Calculated properties

crystal  space group  system  theory  remark  result
LiH2SeI  P21  -  r²SCAN+D4  -  crystal density 3.00 g/cm³; energy above the lowest-energy combination of other phases 7 meV per atom
Cu6Ba2As3  C2/m, No. 12  -  r2SCAN  -  crystal density 6.46 g/cm³; energy above the lowest-energy combination of other phases 260 meV per atom; cohesion energy 3.54 eV per atom; density of states at the Fermi energy 0.16 per eV per atom
Hf6CoGa2  P-62m  -  r2SCAN  -  mean atomic volume 19.1 Å3/atom
Sc2BaF8  C2, No. 5  -  r²SCAN+rVV10  -  equilibrium crystal shape (ECS) flatness 1.17; percentage of total facet area from the dominant form in the equilibrium morphology 26 %
AlIn7P8  F-43m, No. 216  -  r²SCAN+rVV10  -  mean atomic volume 24.8 Å3/atom
PdSO3  P21/m  (100) surface  r2SCAN  on (100), next to Pd  dissociative adsorption barrier of gas-phase H2 (r2SCAN) 1.325 eV; E_FS(H2 dissociation, adjacent fragments, r²SCAN) 1.19 eV; DFT-r2SCAN transition-state energy for bond cleavage in H2 1.33 eV
Ni8Co4Fe  C2/m, No. 12  neutral vacant Ni site (Va(Ni))  r2SCAN  -  ΔM_tot per vacancy -0.15 μ_B
RuZr3  P4/mmm, No. 123  -  r2SCAN  -  incompressibility 123 GPa